| formula | system | theory | nearest-neighbour Al–S distance, charge state +3 [Å] |
|---|---|---|---|
| 1T-HfS2 | interstitial Al (Al_{i}) | HSE06 hybrid DFT | 2.44 |